According to transition-state theory on rev-vdW-DF2//r2SCAN+rVV10, the reaction Ru(tmm)(CO)3 → Ru(tmm)(CO)2* + CO* (Ru(tmm)(CO)3 = tricarbonyl(trimethylenemethane)ruthenium) at a full inhibitor layer of butyl(dimethylamino)dimethylsilane (bound by SiMe2(nBu)(NMe2) → SiC8H20N* + ½ H2; 1.3 per nm²), less one molecule per cell, on bare (111) face of copper (10 Pa gas pressure, 1.48 nm² cell) (remark: not checked against measurements; with estimated vibrations) has a Arrhenius activation energy of the reaction from the adsorbed state (250 °C) of 0.52 eV, a log10 of the rate constant of the reaction from the adsorbed state in s⁻¹ (250 °C) of 8.1, a log10 of the reverse rate constant in s⁻¹ (250 °C) of 3.1 and a log10 of the forward rate per site in s⁻¹, ignoring the reverse reaction (250 °C) of -0.2.
According to transition-state theory on rev-vdW-DF2//r2SCAN+rVV10, the reaction Hf(NMe2)4 → Hf(NMe2)3* + NMe2* (Hf(NMe2)4 = tetrakis(dimethylamido)hafnium) at a full inhibitor layer of 1-octanethiol (bound by OctSH → C8H17S* + ½ H2; 6.1 per nm²), less one molecule per cell, on bare (110) face of tungsten (10 Pa gas pressure, 1.48 nm² cell) (remark: not checked against measurements; from a constrained structure, not a true saddle; the inhibitors move aside, over an unknown barrier; with estimated vibrations) has a log10 of the rate constant of the reaction from the adsorbed state in s⁻¹ (250 °C) of -62.1.